DFT results

PBE0-D3(BJ)//ωB97X-D3(BJ) gives the gas-phase dissociative electron attachment e⁻ + GaEt2 → GaEt + C2H5⁻ (remark: not checked against measurements) a thermochemical threshold energy at 0 K of 1.66 eV.